Simulation summary

Within SevenNet-l3i5 (machine-learned potential), Al<sub>2</sub>Co<sub>8</sub>MoTa (#156) is found to have a bulk modulus of 202 GPa.

Y<sub>3</sub>Li<sub>2</sub>SrS<sub>6</sub> (#12) was studied in r2SCAN meta-GGA, where its bulk modulus equals 58 GPa.

Al<sub>5</sub>GaInAs<sub>7</sub> (#160) was studied in HSE06 hybrid DFT, where its bulk modulus equals 72 GPa.

InCdLi<sub>2</sub> (#216) was studied in DFT (PBEsol), where its bulk modulus equals 42 GPa.

Within PET-OMat-S (machine-learned potential), Sc2Ti2WAl3 (I-4m2) is found to have a bulk modulus of 106 GPa.

SrCaY4O8 (F-43m) was studied in MACE-MPA-0 (machine-learned potential), where its bulk modulus equals 107 GPa.

Within DFT (PBEsol), Sn<sub>4</sub>SSe<sub>2</sub>Te (#123) is found to have a bulk modulus of 54 GPa.

Within r2SCAN meta-GGA, Sn2BO3Br (P321) (on the lattice of Pb2BO3Br) is found to have a bulk modulus of 27 GPa.

Within PET-OMat-S (machine-learned potential), CuMnSi<sub>2</sub> (#4) is found to have a bulk modulus of 172 GPa.

Rh<sub>6</sub>CrLu (#123) was studied in HSE06 hybrid DFT, where its bulk modulus equals 231 GPa.

Al<sub>3</sub>AgCoPdHf<sub>3</sub> (#174) was studied in PET-OMat-S (machine-learned potential), where its bulk modulus equals 126 GPa.

Sn<sub>4</sub>Ag<sub>2</sub>Cu (#12) was studied in DFT (PBEsol), where its bulk modulus equals 76 GPa.

Cu<sub>2</sub>Rh (#63) (lattice parameters set to NiCu<sub>2</sub> values) was studied in DFT (PBEsol), where its bulk modulus equals 338 GPa.

Within MACE-MPA-0 (machine-learned potential), Pd<sub>2</sub>Co (#63) is found to have a bulk modulus of 170 GPa.

Ni<sub>7</sub>Co (#139) was studied in PET-OMat-S (machine-learned potential), where its bulk modulus equals 199 GPa.

Within HSE06 hybrid DFT, ZrCuAl (Imma) is found to have a bulk modulus of 121 GPa.

Pb<sub>4</sub>CdSe<sub>3</sub>Te<sub>2</sub> (#8) was studied in r2SCAN meta-GGA, where its bulk modulus equals 49 GPa.

Ir8Co (I4/mmm) was studied in GFN1-xTB (tight binding), where its bulk modulus equals 174 GPa.

LaLuCu2O4 (P-3m1) was studied in HSE06 hybrid DFT, where its bulk modulus equals 116 GPa.

Heusler Ru<sub>2</sub>MnSb was studied in DFT (PBEsol), where its bulk modulus equals 227 GPa.

GaAu<sub>2</sub>Ge<sub>2</sub> (#36) was studied in DFT (PBEsol), where its bulk modulus equals 83 GPa.

Within PET-OMat-S (machine-learned potential), ZrCo2Al (Fm-3m) is found to have a bulk modulus of 155 GPa.

AuAl (P21/m) was studied in DFT (PBEsol), where its bulk modulus equals 122 GPa.

MoPd4 (R-3m) was studied in HSE06 hybrid DFT, where its bulk modulus equals 200 GPa.